DFT results

We ran PBEsol on Sc2In3N5 [Imm2] and found that its heat of formation is -0.67 eV atom⁻¹.
When Zr4CdSiC2 [P-6m2] is calculated with LDA (remark: doubtful: it includes the strain energy of another functional's geometry), the heat of formation is -0.74 eV atom⁻¹.
We ran LDA on IrPdCuAl [F-43m] and found that its heat of formation is -0.52 eV atom⁻¹.
When Ni2Co3 [R-3m] is calculated with rev-vdW-DF2 (remark: doubtful: it includes the strain energy of another functional's geometry), the heat of formation is 0.01 eV atom⁻¹.
When ZrWV4 [F-43m] is calculated with HSE06, the heat of formation is 0.00 eV atom⁻¹.
When Co4HfZrGe4 [Cmmm] is calculated with BEEF-vdW, the heat of formation is -0.40 eV atom⁻¹.
When HgZn3Se4 [P-43m] is calculated with HSE06, the heat of formation is -0.72 eV atom⁻¹.
When Ti4PdAg [Cmmm] is calculated with PBEsol, the heat of formation is -0.26 eV atom⁻¹.
When BaSrLa2F10 [C2] is calculated with HSE06, the heat of formation is -4.20 eV atom⁻¹.
When Pb3Zn2Te5 [R3m] is calculated with r2SCAN+rVV10+SOC, the heat of formation is -0.39 eV atom⁻¹.
When Ca2Pd2Sn [Immm] is calculated with MACE-MPA-0 (machine-learned potential), the heat of formation is -0.78 eV atom⁻¹.
We ran HSE06+D3(BJ) on TiPtSe4 [P-3m1] and found that its heat of formation is -0.85 eV atom⁻¹.
We ran r2SCAN on SrCaPd2Si2 [P4mm] and found that its heat of formation is -0.69 eV atom⁻¹.
We ran PBEsol on MgPb2Sn2Se5 [R3m] and found that its heat of formation is -0.62 eV atom⁻¹.
When Au2HgSiS3Se [Cm] is calculated with r2SCAN, the heat of formation is -0.27 eV atom⁻¹.
When GaClBr2 [P1] is calculated with HSE06+D3(BJ), the heat of formation is -1.14 eV atom⁻¹.
When HfZrMo2Ge2 [I4mm] is calculated with PBEsol, the heat of formation is -0.58 eV atom⁻¹.
When TiAlSi [P3212] is calculated with PET-OMat-S (machine-learned potential), the heat of formation is -0.37 eV atom⁻¹.
We ran LDA on MgCdAt4 [I41/a] and found that its heat of formation is -0.75 eV atom⁻¹.
We ran r2SCAN on GaAlNP [Pmn21] and found that its heat of formation is -0.55 eV atom⁻¹.
We ran PET-MAD-S 1.6 (machine-learned potential) on Sr5Se2S2Te [Cm] and found that its heat of formation is -2.35 eV atom⁻¹.
We ran MACE-MPA-0 (machine-learned potential) on Ba2SrSc [F-43m] and found that its heat of formation is 0.30 eV atom⁻¹.
We ran LDA on Ti8In [I4/mmm] (remark: doubtful: it includes the strain energy of another functional's geometry) and found that its heat of formation is -0.04 eV atom⁻¹.
We ran AM05 on Cd2Zn2S3Se [Pmm2] and found that its heat of formation is -0.64 eV atom⁻¹.